First-principles data

crystal & space group & system & functional & shortest Sn–O interatomic distance [Å] & Sn–O stretching force constant for the nearest O atom [eV/Å²] & distance between Sn and its 2nd closest neighboring O atom [Å] & k_stretch(Sn–O) for the 2nd closest O atom to Sn [eV/Å²] & 3rd shortest Sn–O interatomic distance [Å] & k_stretch(Sn–O) for the 3rd nearest O [eV/Å²] \\
\hline
monoclinic HfO₂ & P2₁/c, No. 14 & Sn on the Hf site (Sn_Hf), neutral & HSE06 hybrid DFT & 2.03 & 8.9 & 2.04 & 8.0 & 2.09 & 5.5 \\